Within r2SCAN meta-GGA, ScNi9Ge2 (P4/mmm) is found to have an ε2 at 3 eV excluding the intraband (Drude) term of 12 and an ε2 at 5 eV excluding the intraband (Drude) term of 8.9.
thallium selenide (Tl2Se) (P-3m1, trigonal) was studied in r²SCAN+rVV10, where its ε2 at 0.5 eV excluding the intraband (Drude) term equals 0.01, its ε2 at 0.75 eV excluding the intraband (Drude) term equals 0.42, its ε2 at 1 eV excluding the intraband (Drude) term equals 0.77, its ε2 at 1.25 eV excluding the intraband (Drude) term equals 4.2, its ε2 at 1.5 eV excluding the intraband (Drude) term equals 5.5 and its ε2 at 2 eV excluding the intraband (Drude) term equals 11.
CsTl2TeSe (P21/m, monoclinic) was studied in r²SCAN+rVV10, where its ε2 at 3 eV excluding the intraband (Drude) term equals 5.2 and its ε2 at 5 eV excluding the intraband (Drude) term equals 7.7.
cerium cobalt germanide (CeCo2Ge2) (I4/mmm, tetragonal) was studied in r2SCAN meta-GGA, where its ε2 at 0.5 eV excluding the intraband (Drude) term equals 40, its ε2 at 0.75 eV excluding the intraband (Drude) term equals 37, its ε2 at 1 eV excluding the intraband (Drude) term equals 30, its ε2 at 1.25 eV excluding the intraband (Drude) term equals 17, its ε2 at 1.5 eV excluding the intraband (Drude) term equals 17 and its ε2 at 2 eV excluding the intraband (Drude) term equals 13.
Within r2SCAN meta-GGA, the Sc-Mg-Zr compound ScMg2Zr4 (Cmmm, orthorhombic) is found to have an ε2 at 3 eV excluding the intraband (Drude) term of 13 and an ε2 at 5 eV excluding the intraband (Drude) term of 5.6.
CaPd3Sn (Cmcm) was studied in r2SCAN meta-GGA, where its ε2 at 0.5 eV excluding the intraband (Drude) term equals 85, its ε2 at 0.75 eV excluding the intraband (Drude) term equals 45, its ε2 at 1 eV excluding the intraband (Drude) term equals 32, its ε2 at 1.25 eV excluding the intraband (Drude) term equals 30, its ε2 at 1.5 eV excluding the intraband (Drude) term equals 20 and its ε2 at 2 eV excluding the intraband (Drude) term equals 14.
Within r2SCAN meta-GGA, FeHC5O4 (C2/m, monoclinic) is found to have an ε2 at 3 eV excluding the intraband (Drude) term of 1.0 and an ε2 at 5 eV excluding the intraband (Drude) term of 2.1.
Mn2Co2NiPtGa2 (P-4m2, tetragonal) was studied in r2SCAN meta-GGA, where its ε2 at 0.5 eV excluding the intraband (Drude) term equals 21, its ε2 at 0.75 eV excluding the intraband (Drude) term equals 10, its ε2 at 1 eV excluding the intraband (Drude) term equals 7.6, its ε2 at 1.25 eV excluding the intraband (Drude) term equals 8.1, its ε2 at 1.5 eV excluding the intraband (Drude) term equals 9.8 and its ε2 at 2 eV excluding the intraband (Drude) term equals 20.
zirconium cobalt boride (ZrCoB4) (Pbam, orthorhombic) was studied in r2SCAN meta-GGA, where its ε2 at 0.5 eV excluding the intraband (Drude) term equals 66, its ε2 at 0.75 eV excluding the intraband (Drude) term equals 50, its ε2 at 1 eV excluding the intraband (Drude) term equals 33, its ε2 at 1.25 eV excluding the intraband (Drude) term equals 25, its ε2 at 1.5 eV excluding the intraband (Drude) term equals 22 and its ε2 at 2 eV excluding the intraband (Drude) term equals 16.
MgZrPt2Bi2 (I-42d) was studied in r2SCAN meta-GGA, where its ε2 at 0.5 eV excluding the intraband (Drude) term equals 16, its ε2 at 0.75 eV excluding the intraband (Drude) term equals 13, its ε2 at 1 eV excluding the intraband (Drude) term equals 13, its ε2 at 1.25 eV excluding the intraband (Drude) term equals 16, its ε2 at 1.5 eV excluding the intraband (Drude) term equals 16 and its ε2 at 2 eV excluding the intraband (Drude) term equals 20.
the Ca-Pt-Zn compound CaPt2Zn9 (I41/amd, tetragonal) was studied in r2SCAN meta-GGA, where its ε2 at 0.5 eV excluding the intraband (Drude) term equals 143, its ε2 at 0.75 eV excluding the intraband (Drude) term equals 82, its ε2 at 1 eV excluding the intraband (Drude) term equals 49, its ε2 at 1.25 eV excluding the intraband (Drude) term equals 28, its ε2 at 1.5 eV excluding the intraband (Drude) term equals 22 and its ε2 at 2 eV excluding the intraband (Drude) term equals 18.
SrRhIn2Al2 (Pmma) was studied in r2SCAN meta-GGA, where its ε2 at 0.5 eV excluding the intraband (Drude) term equals 41, its ε2 at 0.75 eV excluding the intraband (Drude) term equals 17, its ε2 at 1 eV excluding the intraband (Drude) term equals 11, its ε2 at 1.25 eV excluding the intraband (Drude) term equals 17, its ε2 at 1.5 eV excluding the intraband (Drude) term equals 21 and its ε2 at 2 eV excluding the intraband (Drude) term equals 29.